First-principles data

gaseous MgH(OMe), name: hydrido(methoxo)magnesium by G0W0@ωB97X-D3(BJ)//ωB97X-D3(BJ) (remark: not checked against measurements) -> binding energy of occupied level 2 (counted from the highest, with levels of like energy grouped) 10.7 eV, binding energy of occupied level 3 (counted from the highest, with levels of like energy grouped) 14.9 eV, binding energy of occupied level 4 (counted from the highest, with levels of like energy grouped) 14.9 eV, binding energy of occupied level 5 (counted from the highest, with levels of like energy grouped) 21.5 eV, binding energy of occupied level 6 (counted from the highest, with levels of like energy grouped) 29.5 eV
gaseous InF3(PMe3), name: trifluoro(trimethylphosphine)indium by G0W0@ωB97X-D3(BJ)//ωB97X-D3(BJ) (remark: not checked against measurements) -> binding energy of occupied level 2 (counted from the highest, with levels of like energy grouped) 12.6 eV, binding energy of occupied level 3 (counted from the highest, with levels of like energy grouped) 12.8 eV, binding energy of occupied level 4 (counted from the highest, with levels of like energy grouped) 13.3 eV, binding energy of occupied level 5 (counted from the highest, with levels of like energy grouped) 13.5 eV, binding energy of occupied level 6 (counted from the highest, with levels of like energy grouped) 13.6 eV, binding energy of occupied level 7 (counted from the highest, with levels of like energy grouped) 15.1 eV
gaseous InMe2(OtBu), name: (tert-butoxo)dimethylindium by G0W0@ωB97X-D3(BJ)//ωB97X-D3(BJ) (remark: not checked against measurements) -> binding energy of occupied level 2 (counted from the highest, with levels of like energy grouped) 9.8 eV, binding energy of occupied level 3 (counted from the highest, with levels of like energy grouped) 11.7 eV, binding energy of occupied level 4 (counted from the highest, with levels of like energy grouped) 12.0 eV, binding energy of occupied level 5 (counted from the highest, with levels of like energy grouped) 12.9 eV, binding energy of occupied level 6 (counted from the highest, with levels of like energy grouped) 13.2 eV, binding energy of occupied level 7 (counted from the highest, with levels of like energy grouped) 13.8 eV
gaseous GaCl(OH)2, name: chlorodihydroxogallium by G0W0@ωB97X-D3(BJ)//ωB97X-D3(BJ) (remark: not checked against measurements) -> binding energy of occupied level 2 (counted from the highest, with levels of like energy grouped) 12.1 eV, binding energy of occupied level 3 (counted from the highest, with levels of like energy grouped) 12.5 eV, binding energy of occupied level 4 (counted from the highest, with levels of like energy grouped) 13.0 eV, binding energy of occupied level 5 (counted from the highest, with levels of like energy grouped) 13.5 eV, binding energy of occupied level 6 (counted from the highest, with levels of like energy grouped) 15.1 eV, binding energy of occupied level 7 (counted from the highest, with levels of like energy grouped) 16.4 eV